First-principles data

| compound | space group | system | functional | remark | result | observed |
|---|---|---|---|---|---|---|
| CoAgZn2 | P4/mmm | - | r2SCAN | - | Fermi velocity averaged over the Fermi surface 5.238 10⁵ m/s | - |
| RbLiAu2 | P4/mmm | at 2 GPa | BLYP | doubtful | Fermi velocity averaged over the Fermi surface 6.261 10⁵ m/s | - |
| Ag2CdTl | Pmm2 | -2% uniaxial strain along [100] | PBE | doubtful | Fermi velocity averaged over the Fermi surface 9.654 10⁵ m/s; strain energy per atom 1.477 meV per atom | - |
| bcc Au | - | - | r2SCAN | - | Fermi velocity averaged over the Fermi surface 14.64 10⁵ m/s; elastic stiffness constant C$_{11}$ 144.4 GPa; elastic stiffness constant C$_{12}$ 154.2 GPa; elastic stiffness constant C$_{44}$ 54.89 GPa | - |
| HfMoN$_2$ | P$\bar{3}$m1, No. 164 | -3% biaxial strain in the (10-10) plane | revTPSS | doubtful | Fermi velocity averaged over the Fermi surface 3.391 10⁵ m/s | - |
| Ti$_2$SeS | Imm2, No. 44 | +1.5% biaxial strain in the (100) plane, other dimensions held | PBEsol | - | Fermi velocity averaged over the Fermi surface 2.152 10⁵ m/s | - |
| ZrN | P6$_3$/mmc, No. 194 | -1.5% uniaxial strain along [11-20] | PBEsol | doubtful | Fermi velocity averaged over the Fermi surface 4.825 10⁵ m/s | - |
| Al | - | - | RPBE | doubtful | Fermi velocity averaged over the Fermi surface 14.34 10⁵ m/s | - |
| WHfCSi | R3m, No. 160 | - | LDA | - | Fermi velocity averaged over the Fermi surface 3.637 10⁵ m/s | - |
| NiAg | Cmmm | - | r2SCAN | - | Fermi velocity averaged over the Fermi surface 4.024 10⁵ m/s; maximum atom-resolved spin moment 0.501 Bohr magnetons | - |
| alpha′-CoFe | - | - | PBE | - | Fermi velocity averaged over the Fermi surface 3.432 10⁵ m/s; spin polarisation in the vicinity of the Fermi level -61.56 %; maximum atom-resolved spin moment 2.771 Bohr magnetons; isotropically averaged Drude plasma energy 6.382 eV; ρ$_{0λ}$ averaged over transport directions 7.587 10⁻¹⁶ Ω m² | ordered moment = 2.9 μB (for Fe, ordered alloy, neutron diffraction and magnetometer) |
| LaFeZn$_2$ | P4/mmm, No. 123 | - | PBEsol | not the ground state | Fermi velocity averaged over the Fermi surface 2.358 10⁵ m/s; spin polarisation in the vicinity of the Fermi level -49.47 %; maximum atom-resolved spin moment 2.340 Bohr magnetons | - |
| EuGeN$_2$ | P3m1, No. 156 | -1% biaxial strain in the (0001) plane | PBEsol | - | Fermi velocity averaged over the Fermi surface 0.963 10⁵ m/s; maximum atom-resolved spin moment 6.393 Bohr magnetons; strain energy per atom 0.875 meV per atom; average in-plane stress (tensile positive) -0.920 GPa | - |
| MgPb | Pmma, No. 51 | -1.5% biaxial strain in the (001) plane | r2SCAN | - | Fermi velocity averaged over the Fermi surface 12.07 10⁵ m/s; strain energy per atom 3.091 meV per atom; average in-plane stress (tensile positive) -1.245 GPa | - |
| NiNbMo$_2$ | Fm$\bar{3}$m, No. 225 | - | PBE | doubtful | Fermi velocity averaged over the Fermi surface 2.128 10⁵ m/s | - |
| W | - | - | PBE | - | Fermi velocity averaged over the Fermi surface 7.934 10⁵ m/s; Voigt–Reuss–Hill shear modulus 148.3 GPa; isotropic Young's modulus in the Voigt–Reuss–Hill (VRH) scheme 382.8 GPa; elastic stiffness constant C$_{11}$ 515.6 GPa; elastic stiffness constant C$_{12}$ 199.3 GPa; elastic stiffness constant C$_{44}$ 142.1 GPa | shear modulus = 150 GPa (soft), Young's modulus = 400 GPa (wire), C11 = 501 GPa (bcc), C12 = 204.4 GPa (bcc, 298 K), C44 = 151 GPa (bcc, single crystal, 298 K) |
| CuZr | Pm$\bar{3}$m, No. 221 | +2% biaxial strain in the (111) plane | LDA+SOC | - | Fermi velocity averaged over the Fermi surface 2.932 10⁵ m/s | - |
| HfSiC$_2$ | Pmm2, No. 25 | - | rev-vdW-DF2 | doubtful | Fermi velocity averaged over the Fermi surface 5.849 10⁵ m/s | - |
| Cd$_2$Bi | P6/mmm, No. 191 | - | PBEsol | - | Fermi velocity averaged over the Fermi surface 10.10 10⁵ m/s | - |
| Cu | Fm-3m | -1% biaxial strain in the (001) plane | PBEsol | - | Fermi velocity averaged over the Fermi surface 10.86 10⁵ m/s; strain energy per atom 1.600 meV per atom | - |
| half-Heusler ErNiSb | - | - | PBE | - | Fermi velocity averaged over the Fermi surface 0.338 10⁵ m/s; maximum atom-resolved spin moment 2.595 Bohr magnetons | - |
| L11 PtCu | R-3m | +1% biaxial strain in the (0001) plane, other dimensions held | PBEsol | - | Fermi velocity averaged over the Fermi surface 7.210 10⁵ m/s; strain energy per atom 4.143 meV per atom; average in-plane stress (tensile positive) 5.052 GPa | - |
| hcp Re | - | - | PBE | doubtful | Fermi velocity averaged over the Fermi surface 4.999 10⁵ m/s | - |
| ZrTiN$_2$ | P$\bar{6}$m2, No. 187 | +0.75% biaxial strain in the (0001) plane | r2SCAN | doubtful | Fermi velocity averaged over the Fermi surface 4.131 10⁵ m/s | - |